DFT results

crystal	space group	case	functional	E_surf [J m⁻²]
monoclinic PtRuSbTe₃	#4	(001) surface	r2SCAN+rVV10	0.7
ScTi3N2	P63/mmc	(10-12) surface	r2SCAN meta-GGA	2.0
cubic Os₂ScZr	#225	(311) surface	r2SCAN meta-GGA	2.5
CaCu2S2	P-3m1	(0001) surface	r2SCAN+rVV10	0.6